First-principles data

When LiNb2B6 (space group P6/mmm) is calculated with r²SCAN, the mean Bader effective charge Q$_{B}$ of Li is 0.87 e, the mean Bader effective charge Q$_{B}$ of Nb is 1.51 e and the mean Bader effective charge Q$_{B}$ of B is -0.65 e. When LaSc2Pt4Al (space group R-3m) is calculated with r²SCAN, the mean Bader effective charge Q$_{B}$ of La is 1.61 e, the mean Bader effective charge Q$_{B}$ of Sc is 1.64 e, the mean Bader effective charge Q$_{B}$ of Pt is -1.72 e and the mean Bader effective charge Q$_{B}$ of Al is 1.99 e. When Ni$_{2}$Cu$_{3}$Au$_{4}$ (space group C2/m, No. 12) is calculated with r²SCAN, the mean Bader effective charge Q$_{B}$ of Ni is 0.26 e, the mean Bader effective charge Q$_{B}$ of Cu is 0.31 e and the mean Bader effective charge Q$_{B}$ of Au is -0.36 e. We ran r²SCAN on CaMnRh (space group P4/nmm, No. 129) and found that its mean Bader effective charge Q$_{B}$ of Ca is 1.31 e, its mean Bader effective charge Q$_{B}$ of Mn is 0.52 e and its mean Bader effective charge Q$_{B}$ of Rh is -1.83 e. We ran r²SCAN on antiperovskite La$_{3}$SnC and found that its mean Bader effective charge Q$_{B}$ of La is 1.35 e, its mean Bader effective charge Q$_{B}$ of Sn is -2.03 e and its mean Bader effective charge Q$_{B}$ of C is -2.02 e. When MnAlF$_{5}$ (space group C2/c, No. 15) is calculated with r2SCAN+U, the mean Bader effective charge Q$_{B}$ of Mn is 1.69 e, the mean Bader effective charge Q$_{B}$ of Al is 2.65 e and the mean Bader effective charge Q$_{B}$ of F is -0.87 e. When TlCuScCl$_{6}$ (space group C2, No. 5) is calculated with r2SCAN+U+rVV10, the mean Bader effective charge Q$_{B}$ of Tl is 0.80 e, the mean Bader effective charge Q$_{B}$ of Cu is 1.03 e, the mean Bader effective charge Q$_{B}$ of Sc is 2.01 e and the mean Bader effective charge Q$_{B}$ of Cl is -0.64 e. We ran r2SCAN+U on Sr₂CoTaO₆ (space group Fm-3m) and found that its mean Bader effective charge Q$_{B}$ of Sr is 1.63 e, its mean Bader effective charge Q$_{B}$ of Co is 1.59 e, its mean Bader effective charge Q$_{B}$ of Ta is 2.94 e and its mean Bader effective charge Q$_{B}$ of O is -1.30 e. We ran r2SCAN+rVV10 on RaHfSe$_{3}$ (space group C2/m, No. 12) and found that its mean Bader effective charge Q$_{B}$ of Ra is 1.56 e, its mean Bader effective charge Q$_{B}$ of Hf is 2.05 e and its mean Bader effective charge Q$_{B}$ of Se is -1.21 e. We ran r²SCAN on Rb$_{3}$Li$_{2}$AgF$_{9}$ (space group P$\bar{3}$m1, No. 164) and found that its mean Bader effective charge Q$_{B}$ of Rb is 0.91 e, its mean Bader effective charge Q$_{B}$ of Li is 0.92 e, its mean Bader effective charge Q$_{B}$ of Ag is 1.73 e and its mean Bader effective charge Q$_{B}$ of F is -0.70 e. We ran r2SCAN+U on CrTi$_{6}$O$_{12}$ (space group P$\bar{1}$, No. 2) and found that its mean Bader effective charge Q$_{B}$ of Cr is 1.91 e, its mean Bader effective charge Q$_{B}$ of Ti is 2.23 e and its mean Bader effective charge Q$_{B}$ of O is -1.27 e. We ran r²SCAN on Rb$_{3}$Cd$_{4}$F$_{12}$ (space group Im$\bar{3}$m, No. 229) and found that its mean Bader effective charge Q$_{B}$ of Rb is 0.91 e, its mean Bader effective charge Q$_{B}$ of Cd is 1.56 e and its mean Bader effective charge Q$_{B}$ of F is -0.75 e. When C$_{16}$H$_{28}$N$_{2}$NiO$_{10}$S$_{4}$ (space group P$\bar{1}$, No. 2) is calculated with r2SCAN+rVV10, the mean Bader effective charge Q$_{B}$ of N is -1.13 e, the mean Bader effective charge Q$_{B}$ of H is 0.24 e, the mean Bader effective charge Q$_{B}$ of Ni is 0.58 e, the mean Bader effective charge Q$_{B}$ of C is 0.48 e, the mean Bader effective charge Q$_{B}$ of O is -1.23 e and the mean Bader effective charge Q$_{B}$ of S is -0.11 e. When TlZnInI$_{4}$ (space group P2$_{1}$/m, No. 11) is calculated with r2SCAN+rVV10, the mean Bader effective charge Q$_{B}$ of Tl is 0.62 e, the mean Bader effective charge Q$_{B}$ of Zn is 0.79 e, the mean Bader effective charge Q$_{B}$ of In is 0.68 e and the mean Bader effective charge Q$_{B}$ of I is -0.52 e. When Cs$_{2}$AuBr$_{5}$ (space group I4mm, No. 107) is calculated with r2SCAN+rVV10, the mean Bader effective charge Q$_{B}$ of Cs is 0.85 e, the mean Bader effective charge Q$_{B}$ of Au is 0.48 e and the mean Bader effective charge Q$_{B}$ of Br is -0.44 e. When Sc$_{2}$Ti$_{4}$In$_{3}$C$_{3}$ (space group C2/c, No. 15) is calculated with r²SCAN, the mean Bader effective charge Q$_{B}$ of Sc is 1.60 e, the mean Bader effective charge Q$_{B}$ of Ti is 1.49 e, the mean Bader effective charge Q$_{B}$ of In is -0.91 e and the mean Bader effective charge Q$_{B}$ of C is -2.14 e. When La$_{3}$Ga$_{8}$ (space group Immm, No. 71) is calculated with r²SCAN, the mean Bader effective charge Q$_{B}$ of La is 1.44 e and the mean Bader effective charge Q$_{B}$ of Ga is -0.54 e. When Gd$_{3}$Mg$_{3}$AuTl$_{2}$ (space group P$\bar{6}$2m, No. 189) is calculated with r²SCAN, the mean Bader effective charge Q$_{B}$ of Gd is 1.42 e, the mean Bader effective charge Q$_{B}$ of Mg is 1.36 e, the mean Bader effective charge Q$_{B}$ of Au is -3.37 e and the mean Bader effective charge Q$_{B}$ of Tl is -2.47 e. We ran r²SCAN on La2Mg4CoPt (space group Amm2) and found that its mean Bader effective charge Q$_{B}$ of La is 1.11 e, its mean Bader effective charge Q$_{B}$ of Mg is 0.98 e, its mean Bader effective charge Q$_{B}$ of Co is -2.88 e and its mean Bader effective charge Q$_{B}$ of Pt is -3.28 e. We ran r2SCAN+rVV10 on Ca$_{3}$AsP$_{2}$ (space group P$\bar{6}$2m, No. 189) and found that its mean Bader effective charge Q$_{B}$ of Ca is 1.42 e, its mean Bader effective charge Q$_{B}$ of As is -1.40 e and its mean Bader effective charge Q$_{B}$ of P is -1.43 e. When Ba$_{2}$MgAu$_{4}$Al$_{3}$ (space group P$\bar{4}$m2, No. 115) is calculated with r²SCAN, the mean Bader effective charge Q$_{B}$ of Ba is 1.27 e, the mean Bader effective charge Q$_{B}$ of Mg is 1.48 e, the mean Bader effective charge Q$_{B}$ of Au is -2.01 e and the mean Bader effective charge Q$_{B}$ of Al is 1.34 e. We ran r2SCAN+rVV10 on Ga2RhC4O4Cl7 (space group P-1) and found that its mean Bader effective charge Q$_{B}$ of Ga is 1.65 e, its mean Bader effective charge Q$_{B}$ of Rh is 0.67 e, its mean Bader effective charge Q$_{B}$ of C is 1.16 e, its mean Bader effective charge Q$_{B}$ of O is -1.13 e and its mean Bader effective charge Q$_{B}$ of Cl is -0.59 e. When Ba2FeO4 (space group I4/mmm) is calculated with r2SCAN+U, the mean Bader effective charge Q$_{B}$ of Ba is 1.55 e, the mean Bader effective charge Q$_{B}$ of Fe is 1.92 e and the mean Bader effective charge Q$_{B}$ of O is -1.25 e. When CaY2GaN (space group P4/mmm) is calculated with r²SCAN, the mean Bader effective charge Q$_{B}$ of Ca is 1.30 e, the mean Bader effective charge Q$_{B}$ of Y is 1.59 e, the mean Bader effective charge Q$_{B}$ of Ga is -2.45 e and the mean Bader effective charge Q$_{B}$ of N is -2.04 e. We ran r2SCAN+rVV10 on MgAl$_{2}$H$_{8}$ (magnesium aluminium hydride) (space group P$\bar{3}$m1, No. 164) and found that its mean Bader effective charge Q$_{B}$ of Mg is 1.69 e, its mean Bader effective charge Q$_{B}$ of Al is 2.31 e and its mean Bader effective charge Q$_{B}$ of H is -0.79 e. When Fr2RbCeCl6 (space group Fm-3m) is calculated with r2SCAN+U, the mean Bader effective charge Q$_{B}$ of Fr is 0.92 e, the mean Bader effective charge Q$_{B}$ of Rb is 0.85 e, the mean Bader effective charge Q$_{B}$ of Ce is 2.08 e and the mean Bader effective charge Q$_{B}$ of Cl is -0.79 e. We ran r²SCAN on Hf3TiSb2P2 (space group P3m1) and found that its mean Bader effective charge Q$_{B}$ of Hf is 1.63 e, its mean Bader effective charge Q$_{B}$ of Ti is 1.40 e, its mean Bader effective charge Q$_{B}$ of Sb is -1.23 e and its mean Bader effective charge Q$_{B}$ of P is -1.91 e. When LaCeVN$_{4}$ (space group Cmcm, No. 63) is calculated with r²SCAN, the mean Bader effective charge Q$_{B}$ of La is 1.94 e, the mean Bader effective charge Q$_{B}$ of Ce is 2.03 e, the mean Bader effective charge Q$_{B}$ of V is 1.99 e and the mean Bader effective charge Q$_{B}$ of N is -1.49 e. We ran r²SCAN on MnCu$_{4}$Al (space group Cmmm, No. 65) and found that its mean Bader effective charge Q$_{B}$ of Mn is 0.63 e, its mean Bader effective charge Q$_{B}$ of Cu is -0.55 e and its mean Bader effective charge Q$_{B}$ of Al is 1.56 e. We ran r²SCAN on CoPt3 (space group Pmm2) and found that its mean Bader effective charge Q$_{B}$ of Co is 0.69 e and its mean Bader effective charge Q$_{B}$ of Pt is -0.23 e. We ran r2SCAN+U on Na2CoPt2O6 (space group C2/m) and found that its mean Bader effective charge Q$_{B}$ of Na is 0.88 e, its mean Bader effective charge Q$_{B}$ of Co is 1.37 e, its mean Bader effective charge Q$_{B}$ of Pt is 1.54 e and its mean Bader effective charge Q$_{B}$ of O is -1.04 e. When CsKMoBr$_{6}$ (space group P312, No. 149) is calculated with r2SCAN+U+rVV10, the mean Bader effective charge Q$_{B}$ of Cs is 0.87 e, the mean Bader effective charge Q$_{B}$ of K is 0.85 e, the mean Bader effective charge Q$_{B}$ of Mo is 1.76 e and the mean Bader effective charge Q$_{B}$ of Br is -0.58 e.